Simulation summary

crystal  system  method  calculated minimum vertical band gap [eV]  experiment
sphalerite (ZnS)  sheared by +1.5% between the [110] and [001] axes  GW (G0W0 from LDA)  3.347  unstrained ZnS (cubic, F-43m): band gap = 3.67 eV (298 K)